DFT results

Within GGA-PBE, the Al2TaTi(110) surface [Pmmm, #47] (4.6 Å thick) (remark: doubtful: it includes the strain energy of another functional's geometry) is found to have a surface energy γ of 1.84 J/m2.

Within GGA-PBEsol, the (110) surface of ZrTi3N4 [P4/mmm] (4.3 Å film) is found to have a surface energy γ of 1.51 J/m2.